{"compound": "the gas-phase protolysis Ti(N(CH3)2)3Cp + HCOOH → Ti(N(CH3)2)2(HCOO)Cp + HN(CH3)2", "method": "ωB97X-D3(BJ)", "internuclear separation of the reacting Ti–N bond in the first reactant [Å]": 1.91, "Mayer bond index for the Ti-N bond that reacts in the first reactant": 1.00, "Hirshfeld stockholder charge of the first reactant's titanium atom [e]": 0.44, "length of the hydrogen–oxygen bond that reacts in the second reactant [Å]": 0.97, "Mayer bond order in reactant 2 of the H–O bond involved in the reaction": 0.95}